DFT results

Task: estimate the HSE06 on r2SCAN geometries result for an O atom (neighbours Ga at 1.89 Å (which has 4 O), Zn at 2.11 Å (5 O), In at 2.15 Å (5 O), In at 2.54 Å (6 O); 2.41 Å from the defect) at interstitial H (charge -1; as H on metal; nearest metals Zn at 1.8 Å, Ga at 1.8 Å, In at 2.1 Å, In at 2.7 Å and Zn at 3.1 Å) in amorphous InGaZnO₄ (remark: such values missed their lab check; a learned potential made the glass; usually not the lowest form at this charge; the sign means little, as η is near 1).
Answer: C_Q(¹⁷O) 4.02 MHz and η_Q 0.81